First-principles data

* AlFeGe (P4/nmm): r²SCAN average DOS within approximately ±0.2 eV of the Fermi level 0.520 states/eV per atom
* Ni<sub>2</sub>Zr<sub>2</sub>Ca (I4/mmm): r²SCAN+rVV10 average DOS within approximately ±0.2 eV of the Fermi level 0.440 states/eV per atom
* SnY<sub>2</sub>N (R-3m): WC average DOS within approximately ±0.2 eV of the Fermi level 0.282 states/eV per atom, average Fermi velocity 5.946 10⁵ m/s
* Ga<sub>2</sub>Au<sub>2</sub>YSr (P-3m1): WC average DOS within approximately ±0.2 eV of the Fermi level 0.530 states/eV per atom
* In2AlNAs2 (P3m1): LDA average DOS within approximately ±0.2 eV of the Fermi level 0.119 states/eV per atom
* Zr4ZnSiC2 (P-6m2): r²SCAN average DOS within approximately ±0.2 eV of the Fermi level 0.513 states/eV per atom
* TaNbPd2 (P4/mmm): HSE06 average DOS within approximately ±0.2 eV of the Fermi level 0.626 states/eV per atom
* WTaSe<sub>3</sub>Te (P3m1), +3% biaxial strain in the (0001) plane: HSE06 average DOS within approximately ±0.2 eV of the Fermi level 0.378 states/eV per atom
* Mo<sub>2</sub>Nb<sub>2</sub>CN<sub>2</sub> (Imm2): vdW-DF2 average DOS within approximately ±0.2 eV of the Fermi level 0.505 states/eV per atom
* Mo<sub>5</sub>TiGe<sub>2</sub> (P-4m2): r²SCAN average DOS within approximately ±0.2 eV of the Fermi level 0.446 states/eV per atom
* Sn<sub>3</sub>Ag<sub>2</sub>Ca (P6/mmm): BLYP average DOS within approximately ±0.2 eV of the Fermi level 0.457 states/eV per atom
* Pb<sub>2</sub>GeSn (P3m1), -0.8% biaxial strain in the (0001) plane: r²SCAN average DOS within approximately ±0.2 eV of the Fermi level 0.154 states/eV per atom, strain-induced change in total energy 0.986 meV atom⁻¹, mean in-plane stress σ<sub>∥</sub> (positive = tensile) -0.633 GPa
* ZnHf4InC2 (P-6m2), on the lattice of MgHf4InC2: PBEsol average DOS within approximately ±0.2 eV of the Fermi level 0.503 states/eV per atom
* Pd<sub>5</sub>RuGeSi<sub>2</sub> (Amm2): SOGGA11 average DOS within approximately ±0.2 eV of the Fermi level 0.482 states/eV per atom
* Mg2Sc6O (Fm-3m): r²SCAN average DOS within approximately ±0.2 eV of the Fermi level 0.936 states/eV per atom
* VWZrN<sub>2</sub> (Cc): LAK average DOS within approximately ±0.2 eV of the Fermi level 0.451 states/eV per atom
* BaPt2In2 (I4/mmm), at 3 GPa: LDA average DOS within approximately ±0.2 eV of the Fermi level 0.574 states/eV per atom
* AlV<sub>2</sub>C (R3m): WC average DOS within approximately ±0.2 eV of the Fermi level 0.541 states/eV per atom, average Fermi velocity 3.176 10⁵ m/s
* Ti4FeNi (P4/mmm): AM05 average DOS within approximately ±0.2 eV of the Fermi level 0.905 states/eV per atom
* InAu<sub>2</sub>Pt (I-4m2): mBEEF average DOS within approximately ±0.2 eV of the Fermi level 0.292 states/eV per atom, average Fermi velocity 9.694 10⁵ m/s
* Ga<sub>4</sub>HgP<sub>4</sub>Te (R3m), -2.4% biaxial strain in the (0001) plane: BLYP average DOS within approximately ±0.2 eV of the Fermi level 0.124 states/eV per atom
* Sn<sub>2</sub>Si<sub>3</sub> (R3m): SOGGA11 average DOS within approximately ±0.2 eV of the Fermi level 0.093 states/eV per atom
* CsCl-type GaRh: PBEsol average DOS within approximately ±0.2 eV of the Fermi level 0.421 states/eV per atom, average Fermi velocity 4.711 10⁵ m/s
* Heusler InAg<sub>2</sub>Li: HSE06 average DOS within approximately ±0.2 eV of the Fermi level 0.247 states/eV per atom, average Fermi velocity 14.17 10⁵ m/s
* Cu<sub>5</sub>Sc (F-43m): HISS average DOS within approximately ±0.2 eV of the Fermi level 0.453 states/eV per atom
* Fe4Ni5 (I4/mmm): v2-sregTM average DOS within approximately ±0.2 eV of the Fermi level 0.950 states/eV per atom, spin polarization ratio near the Fermi energy -69.28 %, maximum site-projected spin moment 2.779 μB
* RhLaAs (I4<sub>1</sub>md): SCAN+rVV10 average DOS within approximately ±0.2 eV of the Fermi level 0.528 states/eV per atom
* CoLa<sub>2</sub>Ge (R3m), on the lattice of La2CoSi: r²SCAN average DOS within approximately ±0.2 eV of the Fermi level 0.981 states/eV per atom, average Fermi velocity 2.463 10⁵ m/s
* Zr2InN (P63/mmc): optB86b-vdW average DOS within approximately ±0.2 eV of the Fermi level 0.416 states/eV per atom
* ZrTaC<sub>2</sub> (Pmmn), on the lattice of TaNbC2: rSCAN average DOS within approximately ±0.2 eV of the Fermi level 0.246 states/eV per atom
* CdLa3O (Pm-3m): vdW-DF2 (remark: doubtful) average DOS within approximately ±0.2 eV of the Fermi level 0.769 states/eV per atom
* Nb4Se3S (P-6m2), at 15 GPa: HSE06 (remark: doubtful: the average over energy may be far from the value at the Fermi level itself, and can even change the other way) average DOS within approximately ±0.2 eV of the Fermi level 0.397 states/eV per atom